tetradymite-type Sb2Te2Se
functional: r2SCAN+D4
magnetization M: 0.00 μB/atom